formula; symmetry; case; measured; functional; remark; result
wurtzite GaN co-doped with Mg (4.17% of cation sites) and Ti (4.17% of cation sites); -; no applied stress, one SQS realization with cell contents Ga44Mg2Ti2N48, uniformly poled (one domain); -; DFT-PBEsol; not checked against measurements; "piezoelectric coefficient e33 0.82 C m⁻²; piezoelectric coefficient e31 -0.42 C m⁻²; piezoelectric coefficient e15 -0.28 C m⁻²; piezoelectric stress constant e31,f of a clamped thin film -0.64 C m⁻²"
PtCaSb; Pnma, No. 62; geometry optimized at the r²SCAN level, axis convention b < a < c; -; PBEsol + Boltzmann transport with a constant mean free path; "the same calculation in r2SCAN missed its lab check; so anisotropic that a polycrystal's value can lie far from the mean"; "apparent carrier conc. n_Hall at 295 K (from magnitude of avg. RH) 2.97 ×10²² cm⁻³; μH/λ at 295 K (mean free path λ in nm) 1.09 cm2/V·s"
single N atom inserted into amorphous MoN; -; one cell, most stable site, distances to neighboring Mo atoms 2.02, 2.04, 2.09 and 2.13 Å, without ZPE correction; -; DFT-r2SCAN; "not checked against measurements; a learned potential made the glass"; ΔE_sol per atom from N2(g) at the lowest-energy site -0.50 eV
Pca2_1 Hf0.5Zr0.5O2 (111) slab in vacuum (5 cation layers); -; polar axis c, Hf and Zr in alternate planes, in-plane lattice relaxed, with areas as cut, with 1 × (OH⁻ added on the positive face and H⁺ added on the negative face) per 45 Å² cell; -; r2SCAN+rVV10; not checked against measurements; "Δd_1,2/d_bulk (cation layers counted from the positive-polarization face) 1.6 %; Δd_2,3/d_bulk (cation layers counted from the positive-polarization face) 1.0 %; Δd_3,4/d_bulk (cation layers counted from the positive-polarization face) 1.4 %; Δd_4,5/d_bulk (cation layers counted from the positive-polarization face) 1.0 %"
c-boron nitride; -; O-on-N substitution, total spin moment of 0 μB in the +1 charge state and 1 μB in the 0 charge state; -; DD-r2SCAN; "one charge is never the lowest (negative U); from an extrapolated curve; such barriers missed their lab check, and real ones can be far lower"; "ΔEb for electron capture, q = +1 (classical, from potential energy curves along the configuration coordinate) 0.02 eV; Marcus barrier for electron capture in charge state +1 0.02 eV"
α-Al2O3 (surface orientation (0001), no adsorbates); -; ordered monolayer of the alcohol C12H26O (R-OH → RO* + H*, R = dodecyl, H* on a surface anion); -; BEEF-vdW on rev-vdW-DF2 geometries; "not checked against measurements; a small difference, which magnifies errors"; "reaction energy per additional molecule as coverage goes from 2.56 to 3.41 nm⁻² (negative if favourable) -2.3 eV; reaction energy per additional molecule as coverage goes from 3.41 to 5.11 nm⁻² (negative if favourable) -1.8 eV"
TaSi2; P6422; (10-11) surface, outer planes as cut: TaSi/Ta/TaSi/Si at depths of 0.0/0.6/1.2/1.7 Å; TaSi2 (P6222): work function = 4.71 eV (298 K); optB88-vdW//rev-vdW-DF2; not checked against measurements; work function 4.32 eV
Al(N(CH3)2)F_ads → Al(N(CH3)2)_ads + F_ads on RuAl(100) (Al termination); -; -; -; RPBE//rev-vdW-DF2; this method puts whole depositions too far uphill; reaction energy relative to isolated adsorbed species, without coadsorbate interactions 0.18 eV
formation of surface-bound ethylcyclopentadienyl and SiI from adsorbed cyclo[C(CH2CH3)(SiI)CHCHCHCH] on the mixed Ni–Si termination of NiSi(111); -; -; -; r2SCAN+rVV10//rev-vdW-DF2; the same calculation in rev-vdW-DF2 missed its lab check; forward activation barrier from the adsorbed reactant 0.81 eV
densified amorphous SiO2; -; reaction Si-O + H2O → Si-OH + H-O of one molecule with one Si-O bond, at one 1.63 Å bond picked as typical, with the attacked Si bonded to 4 O, and the leaving O to 2 Si at an angle of 131° to the bond; -; PBE0-D3(BJ) on r2SCAN+rVV10 geometries; "not checked against measurements; the glass is a bond-switching model; other bonds change too"; insertion energy of the intact molecule from the gas phase to a site beside the bond in the empty glass -0.06 eV
lanthanum-doped ZrO2, monoclinic P21/c polymorph, 12.5% cation-site substitution, 3.12% of O sites vacant as compensation; -; epitaxial constraint: polar phase (001), biaxial strain +2%, orientation of lowest energy for this phase, 1 SQS, Zr28La4O62; -; DFT-PBEsol; not checked against measurements; "tr(ε^S)/3 (static, relative) 21.7; εr,⊥ (static, clamped), long axis and twofold axis in the film's plane 24.2; one third of the trace of the optical dielectric tensor 5.18; lowest principal static dielectric constant at constant strain 18.8; middle principal static relative permittivity at fixed strain 22.1; largest principal static dielectric constant at fixed strain 24.3"
polar orthorhombic hafnium oxide; Pca2_1, No. 29; Y-on-Hf substitution; -; DFT-HSE06; -; "shortest Y–O bond length, q = +1 2.11 Å; Y displacement from the ideal lattice site, charge state +1 0.25 Å; shortest Y–O bond length, q = -1 2.14 Å; Y displacement from the ideal lattice site, charge state -1 0.05 Å"
m-ZrO2(-111) hydroxylated with 4.5 bridging OH nm⁻²; -; "reaction [C2H5O]* + MoO2Cl2 → Cl* + [C2H5O]MoO2Cl at a full inhibitor layer of ethanol (bound by EtOH + OH* → C2H5O* + H2O; 4.5 per nm²), lateral cell area 1.33 nm², under 10 Pa of gas"; -; transition-state theory on ωB97M-V//r2SCAN+rVV10; "not checked against measurements; no saddle was found; the products lie above the transition state; with estimated vibrations"; base-10 logarithm of the reactive sticking coefficient, 400 °C 0.0
β-Si3N4(0001) with 6.0 F and 6.0 NH per nm²; -; "O atom (in C4H10AlO; bonded to C and Al) of reacted AlMe2(OiPr) (split into C4H10AlFO (with F from the slab, on F) and CH3 (on Si)), coverage 0.67 per nm²"; -; PBEsol ΔSCF on r2SCAN+rVV10 geometries; "not checked against measurements; other products may be lower"; O 1s CLS vs. the central O of C–O–Al in gaseous Me2AlOiPr -0.78 eV
InGaZnO4 (amorphous, low density, 5.53 g/cm³); -; "O atom (bonded to 2 In and 1 Zn; 2.56 Å from the defect) at an O vacancy holding one H (charge -1; as H on metal; the missing O was bonded to 3 In and 1 Zn; nearest metals In at 1.7 Å, Zn at 2.0 Å, In at 2.5 Å, In at 2.7 Å and In at 2.8 Å)"; -; LAK on r2SCAN geometries; "such values missed their lab check; a learned potential made the glass; it may ionize in a larger cell; metals trap two of the electrons, and in HSE06 such forms are almost never as stable as charge +1"; nuclear quadrupole coupling constant C_Q of ¹⁷O 3.65 MHz
Ti(CH3NCH2)(N(CH3)2)Cl2 adsorbate on Al-terminated Al3Ti(110); -; -; -; r2SCAN+rVV10//rev-vdW-DF2; the same calculation in rev-vdW-DF2 missed its lab check; E_form (ref. Ti(s), CH4(g), NH3(g), HCl(g), H2(g)) -1.28 eV